First-principles data

## melt-quenched amorphous B0.68C0.32 (1.972 g/cm3)
r2SCAN+rVV10 results
remark: a learned potential made the glass; this method failed its lab check; its conductivities tend to be low
Allen–Feldman thermal conductivity κ_AF at 300 K: 1.42 W m⁻¹ K⁻¹
thermal diffusivity a (T = 300 K): 0.673 mm²/s